HSE06 predicts that RhAl6Ge2 (P-62m) (remark: doubtful: it includes the strain energy of another functional's geometry) has a formation energy of -0.3 eV/atom.